Computed values

HSE06 on r2SCAN geometries gives an O atom (bonded to 2 In and 1 Ga; 2.68 Å from the defect) at an O vacancy holding one H (charge -1; as H on metal; the missing O was bonded to 2 In and 1 Ga; nearest metals Ga at 1.7 Å, In at 2.3 Å, In at 2.4 Å, Ga at 3.1 Å and In at 3.2 Å) in a-In-Ga-O (cation ratio In:Ga = 1:1) (remark: such values missed their lab check; a learned potential made the glass; metals trap two of the electrons, and in HSE06 such forms are almost never as stable as charge +1) a quadrupole coupling C_Q of ¹⁷O of 5.20 MHz.
ωB97M-V//r2SCAN+rVV10 predicts that the reaction OH* + AcOH → OAc* + H2O (AcOH = acetic acid) on amorphous HfO2 surface bearing 6.7 OH groups per nm² (supercell area of 1.19 nm²) (remark: not checked against measurements; one patch of a glass that a learned potential made) has a reaction energy (from the separated reactants to the adsorbed products) of -1.12 eV, a reaction energy (from the separated reactants to the separated products) of -0.67 eV and a desorption energy of the gaseous product of 0.46 eV.